compound	space group	functional	density [g/cm³]	energy above competing phases [meV/atom]	cohesive energy [eV/atom]	measured
Ga2SiS	P-4m2	r2SCAN+rVV10	3.87	83	3.79	-
Ba5Bi3	P6_3/mcm	DFT (r2SCAN)	6.03	-37	3.28	density = 6.31 g/cm³ (Mn5Si3 type, X-ray diffraction)